Simulation summary

one-shot HSE06 on r2SCAN+rVV10 orbitals and geometries run on free-standing (101) slab of tetragonal (P42/nmc) ZrO2 with 6 cation layers, indexed to 3.6 Å × 3.6 Å × 5.2 Å, uncovered surfaces, 1 Ce for Zr per 45 Å² of cell area, dopants in the subsurface cation layer (remark: the same calculation in r2SCAN+rVV10 missed its lab check) finished: segregation energy from the film's middle (negative if favorable) = -0.048 eV per Ce
r2SCAN+rVV10 run on free-standing (101) slab of tetragonal (P42/nmc) Hf0.5Zr0.5O2 with 6 cation layers, indexed on a 3.6 × 3.6 × 5.2 Å cell, Hf and Zr in alternate planes, bare, doped with 1 Ce for Hf per 45 Å² cell, dopants in the second cation layer (remark: this method missed its lab check) finished: segregation energy from the film's middle (negative if favorable) = 0.057 eV per Ce